Simulation summary

We ran DFT-PBEsol on PbGeC2 (space group P-4m2, No. 115) (ε_[110] = +2%, uniaxial) and found that its energy relative to the unstrained cell is 3.009 meV/atom and its uniaxial stress, positive in tension is 3.378 GPa.
When NiCoGeSi (space group P2_1/m, No. 11) (+2% biaxial strain in (010), no Poisson relaxation) is calculated with MACE-MPA-0 (machine-learned potential), the energy relative to the unstrained cell is 10.76 meV/atom and the mean in-plane stress, positive in tension is 6.436 GPa.